With r²SCAN + Boltzmann transport with a constant mean free path, we obtain for monoclinic NbSe$_3$ [#11] (r²SCAN geometry, b < a < c setting) (remark: not checked against measurements; without dispersion, so weakly bound layers or chains may lie too far apart) a transverse orbital magnetoresistance Δρ/ρ (averaged over three axes, with field times mean free path at 100 T nm) of 2.9 %, a transverse orbital magnetoresistance Δρ/ρ (averaged over three axes, with field times mean free path at 1000 T nm) of 160 %, a longitudinal orbital magnetoresistance Δρ/ρ (averaged over three axes, with field times mean free path at 100 T nm) of 1.0 % and a longitudinal orbital magnetoresistance Δρ/ρ (averaged over three axes, with field times mean free path at 1000 T nm) of 23 %. Calculations on V$_2$AlC MAX phase (DFT-r2SCAN optimised crystal structure) with LAK + Boltzmann transport with a constant mean free path (remark: not checked against measurements) yield a transverse orbital magnetoresistance Δρ/ρ (averaged over three axes, with field times mean free path at 100 T nm) of 0.83 %, a transverse orbital magnetoresistance Δρ/ρ (averaged over three axes, with field times mean free path at 1000 T nm) of 26 %, a longitudinal orbital magnetoresistance Δρ/ρ (averaged over three axes, with field times mean free path at 100 T nm) of 0.38 % and a longitudinal orbital magnetoresistance Δρ/ρ (averaged over three axes, with field times mean free path at 1000 T nm) of 10 %. Calculations on hexagonal YNiIn [#189] (DFT-r2SCAN optimised crystal structure) with r²SCAN + Boltzmann transport with a constant mean free path (remark: not checked against measurements) yield a transverse orbital magnetoresistance Δρ/ρ (averaged over three axes, with field times mean free path at 100 T nm) of 2.4 %, a transverse orbital magnetoresistance Δρ/ρ (averaged over three axes, with field times mean free path at 1000 T nm) of 50 %, a longitudinal orbital magnetoresistance Δρ/ρ (averaged over three axes, with field times mean free path at 100 T nm) of 1.2 % and a longitudinal orbital magnetoresistance Δρ/ρ (averaged over three axes, with field times mean free path at 1000 T nm) of 19 %. Calculations on NaSnS2 [R-3m] (r2SCAN structure) with r²SCAN + spin-orbit coupling + Boltzmann transport with a constant mean free path (remark: not checked against measurements; the lattice has imaginary phonons at 295 K in one or more functionals) yield a transverse orbital magnetoresistance Δρ/ρ (averaged over three axes, with field times mean free path at 100 T nm) of 0.30 %, a transverse orbital magnetoresistance Δρ/ρ (averaged over three axes, with field times mean free path at 1000 T nm) of 18 %, a longitudinal orbital magnetoresistance Δρ/ρ (averaged over three axes, with field times mean free path at 100 T nm) of 0.22 % and a longitudinal orbital magnetoresistance Δρ/ρ (averaged over three axes, with field times mean free path at 1000 T nm) of 11 %. With r²SCAN + Boltzmann transport with a constant mean free path, we obtain for hexagonal HfBe$_5$ [#191] (DFT-r2SCAN optimised crystal structure) (remark: not checked against measurements) a transverse orbital magnetoresistance Δρ/ρ (averaged over three axes, with field times mean free path at 100 T nm) of 1.6 %, a transverse orbital magnetoresistance Δρ/ρ (averaged over three axes, with field times mean free path at 1000 T nm) of 68 %, a longitudinal orbital magnetoresistance Δρ/ρ (averaged over three axes, with field times mean free path at 100 T nm) of 0.45 % and a longitudinal orbital magnetoresistance Δρ/ρ (averaged over three axes, with field times mean free path at 1000 T nm) of 6.5 %. With r²SCAN + Boltzmann transport with a constant mean free path, we obtain for CsCl-type ZrRu (DFT-r2SCAN optimised crystal structure) (remark: not checked against measurements) a transverse orbital magnetoresistance Δρ/ρ (averaged over three axes, with field times mean free path at 100 T nm) of 0.87 %, a transverse orbital magnetoresistance Δρ/ρ (averaged over three axes, with field times mean free path at 1000 T nm) of 36 %, a longitudinal orbital magnetoresistance Δρ/ρ (averaged over three axes, with field times mean free path at 100 T nm) of 0.055 % and a longitudinal orbital magnetoresistance Δρ/ρ (averaged over three axes, with field times mean free path at 1000 T nm) of 1.1 %. With r²SCAN + Boltzmann transport with a constant mean free path, we obtain for tetragonal YRh$_2$Si$_2$ [#139] (DFT-r2SCAN optimised crystal structure) (remark: not checked against measurements) a transverse orbital magnetoresistance Δρ/ρ (averaged over three axes, with field times mean free path at 100 T nm) of 0.90 %, a transverse orbital magnetoresistance Δρ/ρ (averaged over three axes, with field times mean free path at 1000 T nm) of 21 %, a longitudinal orbital magnetoresistance Δρ/ρ (averaged over three axes, with field times mean free path at 100 T nm) of 0.42 % and a longitudinal orbital magnetoresistance Δρ/ρ (averaged over three axes, with field times mean free path at 1000 T nm) of 12 %. With PBEsol + Boltzmann transport with a constant mean free path, we obtain for hexagonal Re$_7$B$_3$ [#186] (DFT-r2SCAN optimised crystal structure) (remark: not checked against measurements) a transverse orbital magnetoresistance Δρ/ρ (averaged over three axes, with field times mean free path at 100 T nm) of 1.9 %, a transverse orbital magnetoresistance Δρ/ρ (averaged over three axes, with field times mean free path at 1000 T nm) of 49 %, a longitudinal orbital magnetoresistance Δρ/ρ (averaged over three axes, with field times mean free path at 100 T nm) of 0.73 % and a longitudinal orbital magnetoresistance Δρ/ρ (averaged over three axes, with field times mean free path at 1000 T nm) of 14 %. With r²SCAN + Boltzmann transport with a constant mean free path, we obtain for hexagonal SrHgSn [#186] (DFT-r2SCAN optimised crystal structure) (remark: not checked against measurements; its Fermi surface is small, so slight doping could change this greatly) a transverse orbital magnetoresistance Δρ/ρ (averaged over three axes, with field times mean free path at 100 T nm) of 7.7 %, a transverse orbital magnetoresistance Δρ/ρ (averaged over three axes, with field times mean free path at 1000 T nm) of 200 %, a longitudinal orbital magnetoresistance Δρ/ρ (averaged over three axes, with field times mean free path at 100 T nm) of 2.4 % and a longitudinal orbital magnetoresistance Δρ/ρ (averaged over three axes, with field times mean free path at 1000 T nm) of 24 %. With r²SCAN + spin-orbit coupling + Boltzmann transport with a constant mean free path, we obtain for Nb2CS MAX phase [P63/mmc] (r2SCAN structure) (remark: not checked against measurements) a transverse orbital magnetoresistance Δρ/ρ (averaged over three axes, with field times mean free path at 100 T nm) of 2.3 %, a transverse orbital magnetoresistance Δρ/ρ (averaged over three axes, with field times mean free path at 1000 T nm) of 66 %, a longitudinal orbital magnetoresistance Δρ/ρ (averaged over three axes, with field times mean free path at 100 T nm) of 0.53 % and a longitudinal orbital magnetoresistance Δρ/ρ (averaged over three axes, with field times mean free path at 1000 T nm) of 10 %. With HSE06 + Boltzmann transport with a constant mean free path, we obtain for cubic ZrCu$_2$Zn [#225] (DFT-r2SCAN optimised crystal structure) (remark: not checked against measurements) a transverse orbital magnetoresistance Δρ/ρ (averaged over three axes, with field times mean free path at 100 T nm) of 1.1 %, a transverse orbital magnetoresistance Δρ/ρ (averaged over three axes, with field times mean free path at 1000 T nm) of 52 %, a longitudinal orbital magnetoresistance Δρ/ρ (averaged over three axes, with field times mean free path at 100 T nm) of 0.24 % and a longitudinal orbital magnetoresistance Δρ/ρ (averaged over three axes, with field times mean free path at 1000 T nm) of 4.9 %. Calculations on orthorhombic Ca$_3$Rh$_8$B$_6$ [#69] (structure optimized with r2SCAN, axes chosen so that c > b > a) with PBEsol + Boltzmann transport with a constant mean free path (remark: not checked against measurements) yield a transverse orbital magnetoresistance Δρ/ρ (averaged over three axes, with field times mean free path at 100 T nm) of 2.4 %, a transverse orbital magnetoresistance Δρ/ρ (averaged over three axes, with field times mean free path at 1000 T nm) of 63 %, a longitudinal orbital magnetoresistance Δρ/ρ (averaged over three axes, with field times mean free path at 100 T nm) of 0.54 % and a longitudinal orbital magnetoresistance Δρ/ρ (averaged over three axes, with field times mean free path at 1000 T nm) of 10 %. Calculations on γ-TiCu [P4/nmm] (r2SCAN structure) with HSE06 + Boltzmann transport with a constant mean free path (remark: not checked against measurements) yield a transverse orbital magnetoresistance Δρ/ρ (averaged over three axes, with field times mean free path at 100 T nm) of 0.46 %, a transverse orbital magnetoresistance Δρ/ρ (averaged over three axes, with field times mean free path at 1000 T nm) of 18 %, a longitudinal orbital magnetoresistance Δρ/ρ (averaged over three axes, with field times mean free path at 100 T nm) of 0.16 % and a longitudinal orbital magnetoresistance Δρ/ρ (averaged over three axes, with field times mean free path at 1000 T nm) of 4.7 %. Calculations on hexagonal HfCo$_3$B$_2$ [#191] (DFT-r2SCAN optimised crystal structure) with r²SCAN + spin-orbit coupling + Boltzmann transport with a constant mean free path (remark: not checked against measurements; the lattice has imaginary phonons at 295 K in one or more functionals) yield a transverse orbital magnetoresistance Δρ/ρ (averaged over three axes, with field times mean free path at 100 T nm) of 1.9 %, a transverse orbital magnetoresistance Δρ/ρ (averaged over three axes, with field times mean free path at 1000 T nm) of 41 %, a longitudinal orbital magnetoresistance Δρ/ρ (averaged over three axes, with field times mean free path at 100 T nm) of 1.1 % and a longitudinal orbital magnetoresistance Δρ/ρ (averaged over three axes, with field times mean free path at 1000 T nm) of 19 %. Calculations on ZrCo3B2 [P6/mmm] (r2SCAN structure) with HSE06 + Boltzmann transport with a constant mean free path (remark: not checked against measurements; the lattice has imaginary phonons at 295 K in one or more functionals) yield a transverse orbital magnetoresistance Δρ/ρ (averaged over three axes, with field times mean free path at 100 T nm) of 2.0 %, a transverse orbital magnetoresistance Δρ/ρ (averaged over three axes, with field times mean free path at 1000 T nm) of 41 %, a longitudinal orbital magnetoresistance Δρ/ρ (averaged over three axes, with field times mean free path at 100 T nm) of 1.3 % and a longitudinal orbital magnetoresistance Δρ/ρ (averaged over three axes, with field times mean free path at 1000 T nm) of 20 %. With LAK + Boltzmann transport with a constant mean free path, we obtain for tetragonal La$_2$MgNi$_2$ [#127] (DFT-r2SCAN optimised crystal structure) (remark: not checked against measurements) a transverse orbital magnetoresistance Δρ/ρ (averaged over three axes, with field times mean free path at 100 T nm) of 2.1 %, a transverse orbital magnetoresistance Δρ/ρ (averaged over three axes, with field times mean free path at 1000 T nm) of 46 %, a longitudinal orbital magnetoresistance Δρ/ρ (averaged over three axes, with field times mean free path at 100 T nm) of 1.2 % and a longitudinal orbital magnetoresistance Δρ/ρ (averaged over three axes, with field times mean free path at 1000 T nm) of 25 %. Calculations on tetragonal LaRuGe [#129] (DFT-r2SCAN optimised crystal structure) with r²SCAN + spin-orbit coupling + Boltzmann transport with a constant mean free path (remark: not checked against measurements) yield a transverse orbital magnetoresistance Δρ/ρ (averaged over three axes, with field times mean free path at 100 T nm) of 1.0 %, a transverse orbital magnetoresistance Δρ/ρ (averaged over three axes, with field times mean free path at 1000 T nm) of 33 %, a longitudinal orbital magnetoresistance Δρ/ρ (averaged over three axes, with field times mean free path at 100 T nm) of 0.60 % and a longitudinal orbital magnetoresistance Δρ/ρ (averaged over three axes, with field times mean free path at 1000 T nm) of 13 %. Calculations on ScNiP [Pnma] (r2SCAN structure, axes b < a < c) with HSE06 + Boltzmann transport with a constant mean free path (remark: not checked against measurements; its Fermi surface is small, so slight doping could change this greatly; this method found a gap on its coarse mesh, which may be false) yield a transverse orbital magnetoresistance Δρ/ρ (averaged over three axes, with field times mean free path at 100 T nm) of 13 %, a transverse orbital magnetoresistance Δρ/ρ (averaged over three axes, with field times mean free path at 1000 T nm) of 450 %, a longitudinal orbital magnetoresistance Δρ/ρ (averaged over three axes, with field times mean free path at 100 T nm) of 1.9 % and a longitudinal orbital magnetoresistance Δρ/ρ (averaged over three axes, with field times mean free path at 1000 T nm) of 18 %. With LAK + Boltzmann transport with a constant mean free path, we obtain for Sr2Pd3P3 [Immm] (r2SCAN structure, axes a < b < c) (remark: not checked against measurements) a transverse orbital magnetoresistance Δρ/ρ (averaged over three axes, with field times mean free path at 100 T nm) of 4.3 %, a transverse orbital magnetoresistance Δρ/ρ (averaged over three axes, with field times mean free path at 1000 T nm) of 99 %, a longitudinal orbital magnetoresistance Δρ/ρ (averaged over three axes, with field times mean free path at 100 T nm) of 1.7 % and a longitudinal orbital magnetoresistance Δρ/ρ (averaged over three axes, with field times mean free path at 1000 T nm) of 30 %. Calculations on Ca3Ir4Si4 [I-43m] (r2SCAN structure) with LAK + Boltzmann transport with a constant mean free path (remark: not checked against measurements) yield a transverse orbital magnetoresistance Δρ/ρ (averaged over three axes, with field times mean free path at 100 T nm) of 2.5 %, a transverse orbital magnetoresistance Δρ/ρ (averaged over three axes, with field times mean free path at 1000 T nm) of 63 %, a longitudinal orbital magnetoresistance Δρ/ρ (averaged over three axes, with field times mean free path at 100 T nm) of 1.7 % and a longitudinal orbital magnetoresistance Δρ/ρ (averaged over three axes, with field times mean free path at 1000 T nm) of 33 %. Calculations on A15 V$_3$Sb [#223] (DFT-r2SCAN optimised crystal structure) with r²SCAN + Boltzmann transport with a constant mean free path (remark: not checked against measurements) yield a transverse orbital magnetoresistance Δρ/ρ (averaged over three axes, with field times mean free path at 100 T nm) of 5.1 %, a transverse orbital magnetoresistance Δρ/ρ (averaged over three axes, with field times mean free path at 1000 T nm) of 110 %, a longitudinal orbital magnetoresistance Δρ/ρ (averaged over three axes, with field times mean free path at 100 T nm) of 1.8 % and a longitudinal orbital magnetoresistance Δρ/ρ (averaged over three axes, with field times mean free path at 1000 T nm) of 21 %. With r²SCAN + spin-orbit coupling + Boltzmann transport with a constant mean free path, we obtain for orthorhombic La$_3$Sn$_5$ [#63] (r²SCAN geometry, b < a < c setting) (remark: not checked against measurements) a transverse orbital magnetoresistance Δρ/ρ (averaged over three axes, with field times mean free path at 100 T nm) of 4.3 %, a transverse orbital magnetoresistance Δρ/ρ (averaged over three axes, with field times mean free path at 1000 T nm) of 95 %, a longitudinal orbital magnetoresistance Δρ/ρ (averaged over three axes, with field times mean free path at 100 T nm) of 2.2 % and a longitudinal orbital magnetoresistance Δρ/ρ (averaged over three axes, with field times mean free path at 1000 T nm) of 34 %. Calculations on triclinic Ta$_6$S [#2] (r2SCAN-relaxed structure, a < c < b) with LAK + Boltzmann transport with a constant mean free path (remark: not checked against measurements) yield a transverse orbital magnetoresistance Δρ/ρ (averaged over three axes, with field times mean free path at 100 T nm) of 4.2 %, a transverse orbital magnetoresistance Δρ/ρ (averaged over three axes, with field times mean free path at 1000 T nm) of 110 %, a longitudinal orbital magnetoresistance Δρ/ρ (averaged over three axes, with field times mean free path at 100 T nm) of 2.4 % and a longitudinal orbital magnetoresistance Δρ/ρ (averaged over three axes, with field times mean free path at 1000 T nm) of 43 %. Calculations on tetragonal Pd$_5$SnP [#123] (DFT-r2SCAN optimised crystal structure) with LAK + Boltzmann transport with a constant mean free path (remark: not checked against measurements) yield a transverse orbital magnetoresistance Δρ/ρ (averaged over three axes, with field times mean free path at 100 T nm) of 0.97 %, a transverse orbital magnetoresistance Δρ/ρ (averaged over three axes, with field times mean free path at 1000 T nm) of 36 %, a longitudinal orbital magnetoresistance Δρ/ρ (averaged over three axes, with field times mean free path at 100 T nm) of 0.59 % and a longitudinal orbital magnetoresistance Δρ/ρ (averaged over three axes, with field times mean free path at 1000 T nm) of 18 %. With PBEsol + Boltzmann transport with a constant mean free path, we obtain for rhombohedral YNi$_{12}$B$_6$ [#166] (DFT-r2SCAN optimised crystal structure) (remark: not checked against measurements) a transverse orbital magnetoresistance Δρ/ρ (averaged over three axes, with field times mean free path at 100 T nm) of 2.3 %, a transverse orbital magnetoresistance Δρ/ρ (averaged over three axes, with field times mean free path at 1000 T nm) of 51 %, a longitudinal orbital magnetoresistance Δρ/ρ (averaged over three axes, with field times mean free path at 100 T nm) of 1.1 % and a longitudinal orbital magnetoresistance Δρ/ρ (averaged over three axes, with field times mean free path at 1000 T nm) of 22 %. Calculations on L12 ScGa3 [Pm-3m] (r2SCAN structure) with PBEsol + Boltzmann transport with a constant mean free path (remark: not checked against measurements) yield a transverse orbital magnetoresistance Δρ/ρ (averaged over three axes, with field times mean free path at 100 T nm) of 1.3 %, a transverse orbital magnetoresistance Δρ/ρ (averaged over three axes, with field times mean free path at 1000 T nm) of 32 %, a longitudinal orbital magnetoresistance Δρ/ρ (averaged over three axes, with field times mean free path at 100 T nm) of 1.0 % and a longitudinal orbital magnetoresistance Δρ/ρ (averaged over three axes, with field times mean free path at 1000 T nm) of 20 %. With LAK + Boltzmann transport with a constant mean free path, we obtain for trigonal Pd$_{13}$Tl$_9$ [#164] (DFT-r2SCAN optimised crystal structure) (remark: not checked against measurements) a transverse orbital magnetoresistance Δρ/ρ (averaged over three axes, with field times mean free path at 100 T nm) of 8.0 %, a transverse orbital magnetoresistance Δρ/ρ (averaged over three axes, with field times mean free path at 1000 T nm) of 110 %, a longitudinal orbital magnetoresistance Δρ/ρ (averaged over three axes, with field times mean free path at 100 T nm) of 4.4 % and a longitudinal orbital magnetoresistance Δρ/ρ (averaged over three axes, with field times mean free path at 1000 T nm) of 43 %. With PBEsol + Boltzmann transport with a constant mean free path, we obtain for cubic Laves phase CaPd$_2$ (DFT-r2SCAN optimised crystal structure) (remark: not checked against measurements) a transverse orbital magnetoresistance Δρ/ρ (averaged over three axes, with field times mean free path at 100 T nm) of 2.3 %, a transverse orbital magnetoresistance Δρ/ρ (averaged over three axes, with field times mean free path at 1000 T nm) of 68 %, a longitudinal orbital magnetoresistance Δρ/ρ (averaged over three axes, with field times mean free path at 100 T nm) of 1.5 % and a longitudinal orbital magnetoresistance Δρ/ρ (averaged over three axes, with field times mean free path at 1000 T nm) of 34 %. With r²SCAN + spin-orbit coupling + Boltzmann transport with a constant mean free path, we obtain for orthorhombic Y$_2$Ni$_2$Ga [#71] (structure optimized with r2SCAN, axes chosen so that c > b > a) (remark: not checked against measurements) a transverse orbital magnetoresistance Δρ/ρ (averaged over three axes, with field times mean free path at 100 T nm) of 1.5 %, a transverse orbital magnetoresistance Δρ/ρ (averaged over three axes, with field times mean free path at 1000 T nm) of 35 %, a longitudinal orbital magnetoresistance Δρ/ρ (averaged over three axes, with field times mean free path at 100 T nm) of 0.88 % and a longitudinal orbital magnetoresistance Δρ/ρ (averaged over three axes, with field times mean free path at 1000 T nm) of 19 %. With LAK + Boltzmann transport with a constant mean free path, we obtain for BaPd2P2 [P4/mmm] (r2SCAN structure) (remark: not checked against measurements) a transverse orbital magnetoresistance Δρ/ρ (averaged over three axes, with field times mean free path at 100 T nm) of 0.35 %, a transverse orbital magnetoresistance Δρ/ρ (averaged over three axes, with field times mean free path at 1000 T nm) of 12 %, a longitudinal orbital magnetoresistance Δρ/ρ (averaged over three axes, with field times mean free path at 100 T nm) of 0.10 % and a longitudinal orbital magnetoresistance Δρ/ρ (averaged over three axes, with field times mean free path at 1000 T nm) of 2.2 %. Calculations on orthorhombic TiPdSi [#62] (r²SCAN geometry, b < a < c setting) with HSE06 + Boltzmann transport with a constant mean free path (remark: not checked against measurements) yield a transverse orbital magnetoresistance Δρ/ρ (averaged over three axes, with field times mean free path at 100 T nm) of 5.4 %, a transverse orbital magnetoresistance Δρ/ρ (averaged over three axes, with field times mean free path at 1000 T nm) of 230 %, a longitudinal orbital magnetoresistance Δρ/ρ (averaged over three axes, with field times mean free path at 100 T nm) of 0.99 % and a longitudinal orbital magnetoresistance Δρ/ρ (averaged over three axes, with field times mean free path at 1000 T nm) of 20 %. With HSE06 + Boltzmann transport with a constant mean free path, we obtain for MoB-type WB (DFT-r2SCAN optimised crystal structure) (remark: not checked against measurements) a transverse orbital magnetoresistance Δρ/ρ (averaged over three axes, with field times mean free path at 100 T nm) of 1.1 %, a transverse orbital magnetoresistance Δρ/ρ (averaged over three axes, with field times mean free path at 1000 T nm) of 35 %, a longitudinal orbital magnetoresistance Δρ/ρ (averaged over three axes, with field times mean free path at 100 T nm) of 0.59 % and a longitudinal orbital magnetoresistance Δρ/ρ (averaged over three axes, with field times mean free path at 1000 T nm) of 20 %.